When a surface Cu atom (bonded to 9 Cu, and to 2 C of the adsorbate; 0.1 Å below the adsorbate-free surface's top heavy atom) beside the adsorbed product of the step C5H5* → C5H4* + H* (earlier: Cp is adsorbed alone) on bare Cu(111) (coverage 1.14 per nm²) is calculated with r2SCAN on r2SCAN+rVV10 geometries (remark: the product may have lower forms), the ground-state QTAIM charge of Cu is 0.14 e and the final-state Bader charge of Cu, including the core-hole charge is 0.64 e.